{"formula": "a-InGaZnO₄ at a low density of 5.24 g/cm³", "case": "O atom (bonded to 1 In, 1 Ga and 1 Zn; to 1 In, 1 Ga and 2 Zn without the defect; 3.37 Å from the defect) at interstitial H (charge -1; as a hydroxyl; nearest metals Zn at 2.5 Å, Zn at 2.6 Å, In at 2.8 Å, Ga at 2.9 Å and Zn at 3.1 Å)", "xc": "HSE06 on r²SCAN geometries", "remark": "such values missed their lab check; a learned potential made the glass; the structure isn't a minimum in HSE06; metals trap two of the electrons, and in HSE06 such forms are almost never as stable as charge +1", "oxygen-17 quadrupolar coupling C_Q [MHz]": 4.65}